We ran MACE-MPA-0 (machine-learned potential) on a neutral Ba interstitial in Ba8Bi5Se (I-4) (28-atom cell, from the pure elements) and found that its formation energy is 0.46 eV.
We ran OFR2 on the (001) surface of Mg5Pt6Al (Immm) (18.7 Å film) and found that its work function is 4.12 eV.